formula & symmetry & functional & formation energy [eV/atom] \\
\hline
InGaSe₃ & P2₁/m, #11 & r2SCAN+rVV10 & -0.65 \\
K3YbV2O8 & P-3m1 & r2SCAN & -2.72 \\
K2Na2ZnAs2 & R-3m & r2SCAN+rVV10 & -0.53 \\
La₂CoGaSn & P4/mmm, #123 & r2SCAN & -0.53 \\